GFN1-xTB (tight binding) gives NbMoW2S4Se4 (P-6m2, no. 187) a wavenumber of the lowest-lying optical phonon at the Brillouin zone centre (negative if imaginary) of 12.13 1/cm.